When the (11-20) surface plane of hexagonal Ge1 Sc2 Te1 in No. 194 (4.0 Å slab) is calculated with PBEsol, the E_vac − E_CBM is 4.4 eV.
When Ni substituting for Au in SrAuP in P63/mmc (1 in 8) is calculated with r2SCAN, the a-axis lattice constant is 4.274 Å, the c-axis lattice parameter is 8.614 Å, the avg. dopant–NN distance (3 neighbors) is 2.291 Å and the volume change per atom is -1.996 %.
We ran LDA on the (10-10) surface plane of trigonal ordered Ba0.5Sr0.5 in No. 164 (3.7 Å slab) and found that its calculated bandgap is 0.0 eV.
We ran PBEsol on a (110)-oriented slab of Al1 Co1 Cu1 Ir1 (thickness of about 8 Å, with substitution of the outermost Al by Ga) and found that its density of states N(E) averaged over approximately EF ± 0.2 eV is 1.107 states/eV per atom, its spin polarisation in the vicinity of the Fermi level is -58.86 % and its max. atomic spin moment ms is 1.503 μB.
When Ti2FeCoSb2 in I-42d is calculated with PBEsol, the net magnetization is 0.1 μ_B/atom.
We ran PBEsol on Ca2MoN3 in P-1 (remark: without LO-TO splitting) and found that its highest optical phonon frequency at Γ is 892 1/cm.
When Sc6Te2Se in C2/m is calculated with vdW-DF-cx, the density of states N(E) averaged over approximately EF ± 0.2 eV is 0.825 states/eV per atom.
When trigonal At1 Co1 O6 Pb1 in No. 149 is calculated with PBEsol (remark: without LO-TO splitting), the highest optical phonon frequency at Γ is 572 1/cm.
We ran PBEsol on monoclinic Al5 As6 Ga2 In1 P2 in No. 8 and found that its heat of formation is -0.4 eV atom⁻¹.
We ran PBEsol+DMFT on the (10-11) surface of Co2Sb3 in R-3c (10.5 Å film) and found that its maximum long-time d-shell magnetic moment in the paramagnetic phase is 0.677 μB, its largest instantaneous d-shell moment m_inst is 1.459 μB and its quasiparticle mass enhancement 1/Z is 1.639.
We ran r2SCAN on orthorhombic Ge1 Si1 Sn6 Sr8 in No. 42 and found that its calculated bandgap is 0.0 eV.
We ran PBEsol on orthorhombic Ir1 Mo4 Ru1 W2 in No. 47 and found that its density of states N(E) averaged over approximately EF ± 0.4 eV is 1.040 states/eV per atom, its Hill-averaged shear modulus GH is 124.5 GPa, its E_Hill is 329.4 GPa, its isotropic Poisson ratio (VRH) is 0.323, its isotropic aggregate VP is 5.761 km/s and its speed of sound (shear waves, polycrystal) is 2.946 km/s.